DFT results

Task: estimate the hybrid DFT (HSE06) result for O_i near the o-Hf₀.₅Zr₀.₅O₂(100)/a-Al₂O₃ interface (0.6 Å into the orthorhombic Hf0.5Zr0.5O2 from interface 1, bonded to 1 Hf + 1 O + 1 Zr at charge 0, bonded to 2 Al + 1 Hf + 1 Zr at charge -2) (remark: one site in one model; a metastable level; the defect moves or rebonds away from this site; its depth differs with its charge; this method missed its lab check).
Answer: thermodynamic transition level (-1/-2) with respect to the valence band maximum of orthorhombic Hf₀.₅Zr₀.₅O₂ 2.00 eV, (-1/-2) thermodynamic charge transition level referenced to the conduction-band minimum of orthorhombic Hf₀.₅Zr₀.₅O₂, positive downward 3.56 eV, (-1/-2) charge transition level above the VBM of amorphous Al₂O₃ 1.68 eV and energy from the -1/-2 transition level up to the amorphous Al₂O₃ CBM 3.75 eV

Task: estimate the HISS result for H_i near the o-Hf₀.₅Zr₀.₅O₂(100)/a-SiO₂ interface (site 6.2 Å deep in the orthorhombic Hf₀.₅Zr₀.₅O₂ from interface 2, bound to 1 O (charge +1) or to 1 Hf + 1 Zr (charge -1)) (remark: one site in one model; its depth differs with its charge; the same calculation in HSE06 missed its lab check).
Answer: thermodynamic transition level (+1/-1) with respect to the valence band maximum of orthorhombic Hf₀.₅Zr₀.₅O₂ 4.56 eV